Crystal; Theory; Remark; Binding energy of the free neutral atom to the sheet (positive if bound) [eV]
Hf adsorbed on free-standing single-layer 2H-MoSe2; r2SCAN+rVV10; "the same atoms are lower as another defect; not checked against measurements"; 2.45
Ti interstitial within a freestanding 1T-PtSe2 monolayer; r2SCAN+rVV10; not checked against measurements; 5.70
Ga adatom defect in free-standing monolayer GaTe; r2SCAN+rVV10; not checked against measurements; 1.07
an adatom of Pt on free-standing monolayer InSe; r2SCAN+rVV10; not checked against measurements; 4.29
Br adsorbed on free-standing single-layer 2H-WS2; DFT-HSE06; not checked against measurements; 0.37
an adatom of S on free-standing monolayer 2H-MoTe2; rev-vdW-DF2; not checked against measurements; 2.18
an adatom of C on free-standing monolayer 1T-HfS2; DFT-HSE06; "the same atoms are lower as another defect; not checked against measurements"; 3.17
adatom of H on free-standing monolayer MoS2 (2H) under 2% biaxial compression; rev-vdW-DF2; not checked against measurements; 0.76
Zr interstitial within a freestanding 1T-ZrS2 monolayer; rev-vdW-DF2; "depends on the cell's size; a carrier spreads over the cell; the same atoms are lower as another defect; not checked against measurements"; 5.71
C interstitial within a freestanding 1T-SnS2 monolayer; r2SCAN+rVV10; "depends on the cell's size; the same atoms are lower as another defect; not checked against measurements"; 3.85
an adatom of F on the Se face on free-standing monolayer MoSSe (Janus 2H); r2SCAN+rVV10; not checked against measurements; 1.54
interstitial vanadium inside the layer in free-standing monolayer 2H-WSe2; rev-vdW-DF2; "the same atoms are lower as another defect; not checked against measurements"; 2.16